First-principles data

| compound | space group | method | density of states N(E) averaged over approximately E_F ± 0.2 eV [states/eV per atom] | Fermi-surface average of v_F [10⁵ m/s] |
|---|---|---|---|---|
| AsS | P6₃/mmc, no. 194 | PBEsol+D3 | 0.448 | 9.114 |